Simulation summary

HSE06 on r²SCAN geometries gives an O atom (bonded to 2 Ga; 3.42 Å from the defect) at an O vacancy with one H 2.2 Å away (charge -1; as H on metal; the missing O was bonded to 2 Ga and 1 Zn; the metals nearest to the vacant site are Ga at 1.2 Å, Zn at 1.9 Å, Ga at 2.4 Å, Ga at 2.7 Å and Zn at 3.1 Å) in amorphous GaZnO_x (Ga/Zn = 2/1) (remark: such values missed their lab check; a learned potential made the glass; metals trap two of the electrons) a ¹⁷O quadrupole coupling C_Q (eQV_zz/h) of 4.88 MHz.

DFT-r2SCAN predicts that Mo diffusing by the vacancy mechanism in vanadium nitride (VN) (P-6m2, #187) (V-site substitutional–vacancy pair, vacancy also on the V site) has a net atomic charge of Mo from Bader analysis, lowest-energy state of 1.56 e, a local magnetic moment on Mo in the most stable configuration of 0 μ_B, a relaxation volume in the lowest-energy state of 0.7 Å³ and a shortest Mo–N interatomic distance in the most stable configuration of 2.06 Å.

ωB97M-V//r²SCAN+rVV10 predicts that the reaction In(CH3)2* → InCH3* + CH3* (decomposition of an adsorbed fragment; the group's CH3 moves to a surface Al atom that is three or more bonds from its site, and its In atom bonds to a surface As atom that is two bonds from its site) at two bonded surface atoms (Al-CH3 and As-In(CH3)2) on otherwise clean AlAs(110) (1.36 nm² cell) (remark: r2SCAN+rVV10 missed its lab check on barriers) has a reaction barrier of 0.37 eV and a reverse barrier height Eb,rev of 0.15 eV.

r²SCAN+rVV10 predicts that the band of the Ge-S stretch of SH bonded to Ge and Hf (one mode per cell) at the reacting site after the step S-H* + HfCl4 → S-HfCl3* + HCl on Ge(100)-2×1 saturated with one SH and one H per dimer (SH groups aligned on one side of the row) (1.3 nm² supercell) (remark: the product may have lower forms) has a harmonic frequency ω of 309 cm-1 and a harmonic wavenumber after deuteration (H → D) of 306 cm-1.

DFT-r2SCAN gives a H interstitial defect neighboring Sn replacing Zn in zinc oxide (ZnO) (N↑ − N↓ equivalent to 0 μB at q = +3 and 1 μB at q = +2, higher-lying local minimum at q = +3) (remark: one charge is never the lowest (negative U); the pair isn't bound at some charges; such values missed their lab check) a structural relaxation energy of the q = +3 state from the atomic positions of the q = +2 state of 1.68 eV.

RPBE on rescaled PBEsol geometries gives Ni (5 5 7) (Fm-3m, #225) (miscut from (111), without reconstruction) (remark: not checked against measurements) an electron work function of 4.68 eV. Experiment gives Ni (Fm-3m) a work function of 5.22 eV.

r²SCAN+rVV10 gives the band of the Si-O stretch of O bonded to Hf and Si (mixed with the Hf-O stretch of O bonded to Hf and Si; one mode per cell) at the reacting site after the step O-HfI3* + H2S → O-HfI2(SH)* + HI (earlier: HfI4 binds at O-H and loses I as HI) on (101) surface of α-cristobalite SiO2 with 4.9 Q³ silanols/nm² (1.6 nm² supercell) (remark: such values missed their lab check in r2SCAN+rVV10; the product may have lower forms) a harmonic frequency ω of 1025 cm-1 and a harmonic wavenumber after deuteration (H → D) of 1027 cm-1.

optB88-vdW//rev-vdW-DF2 gives RhCl(CO)2* → RhCl(CO)* + CO* on MnP-type RhSi(011) (axes b < a < c), Si termination, 12.6 Si per nm² precoverage (1.58 nm² surface supercell) (remark: the same calculation in rev-vdW-DF2 missed its lab check on clean surfaces' barriers; the search may have missed a lower arrangement of the layer; only an estimate, as no saddle converged) a transition-state energy referenced to the vapour-phase reactant of -2.06 eV and a ΔEa,app (covered − clean), with gas-phase reference states of 0.99 eV.

r²SCAN+rVV10 gives a surface F atom (bonded to 2 Al; level with the adsorbate-free surface's top heavy atom) beside reacted SiHCl3 (split into Cl2HSi (on O) and Cl (on Al)) on a-Al2O3 with F coverage of 7.2 nm⁻² (surface coverage 0.90 nm⁻²) (remark: one small patch, and a learned potential made the glass; the surface is metastable, as it has a lower form; other products may be lower) a minimum bond distance r_min(F–Al) of 1.80 Å and a distance from F to its farthest bonded Al neighbor of 1.81 Å.

harmonic transition-state theory on r²SCAN+rVV10//rev-vdW-DF2 predicts that the reaction Ru(C2H5)Cp(CO)* → Ru(C2H5)(CO)* + (Cp)* on Ru(10-15) (remark: the same calculation in rev-vdW-DF2 missed its lab check on barriers; an adsorbate's ring lies on the surface, and has nearly left its metal; the barrier may be too low, as DFT didn't follow the whole path; the barrier may be far too high, as the path may not begin at the reactant's lowest pose) has a log10(kf/s⁻¹) at 200 °C of 7.2, a log10(kf/s⁻¹) at 300 °C of 8.2 and a log10(kf/s⁻¹) at 400 °C of 8.9.

RPBE on r²SCAN geometries gives amorphous TaB2 with one added Au atom (inserted into the largest voids, then relaxed, average over sites) (remark: not checked against measurements; a learned potential made the glass) a solution energy relative to bulk Au of 2.04 eV.

PBEsol ΔSCF on r²SCAN+rVV10 geometries gives an O atom (in Cl2OW; bonded to W, and to Rh of the surface) of reacted WOCl4 (split into Cl2OW (on Rh) and 2 × Cl (on Rh)) on adsorbate-free Rh(111) (surface coverage 1.01 nm⁻²) (remark: not checked against measurements; other products may be lower) an O 1s BE shift (after adding the work function of the surface without adsorbates, reference: O attached to W in WOCl4 vapor) of -3.08 eV.